DFT results

crystal; case; theory; remark; slope of the formation energy with tensile biaxial strain in the (001) plane (charge -1, Fermi level at the valence band top) [meV/%]; slope of the formation energy with tensile strain under uniaxial stress along [100] (charge -1, Fermi level at the valence band top) [meV/%]
m-hafnium(IV) oxide; nearest-neighbor W_{Hf}–V_{O} pair, lowest-energy structure taken separately for each charge; HSE06; "the supercell may bias an open shell's anisotropy; not checked against measurements"; 2; -56